PBEsol on r²SCAN+rVV10 geometries run on freestanding (-101)-oriented monoclinic HfO2 (P21/c) thin film with a thickness of 8 cation layers, with 2 H2O taken up on each face per 35 Å² cell (remark: not checked against measurements; sensitive to the arrangement of H) finished: magnitude of the difference between its faces' vacuum levels = 0.00 eV
r²SCAN on r²SCAN+rVV10 geometries run on slab model of the tetragonal ZrO2 (112) surface (P42/nmc, free-standing, 8 cation layers), indexed on a 3.6 × 3.6 × 5.2 Å cell, with 1 HF taken up on each face per 37 Å² cell (remark: not checked against measurements; it may have no barrier to the lower form; sensitive to the arrangement of H; only metastable) finished: magnitude of the difference between its faces' vacuum levels = 0.00 eV
r²SCAN+rVV10 run on freestanding (010)-oriented monoclinic Hf0.5Zr0.5O2 (P21/c) thin film with a thickness of 6 cation layers, Hf and Zr in alternate planes, with 1 NH3 taken up on each face per 27 Å² cell (remark: not checked against measurements; sensitive to the arrangement of H) finished: magnitude of the difference between its faces' vacuum levels = 0.04 eV, change in ionisation energy from the bare film (from the bulk band edge, mean of both faces) = -1.51 eV
r²SCAN on r²SCAN+rVV10 geometries run on a free-standing (001) film of 6 cation layers cut from brookite (Pbca) TiO2, indexed on a 9.2 × 5.4 × 5.1 Å cell, with 2 HCl taken up on each face per 50 Å² cell (remark: not checked against measurements; sensitive to the arrangement of H) finished: magnitude of the difference between its faces' vacuum levels = 0.00 eV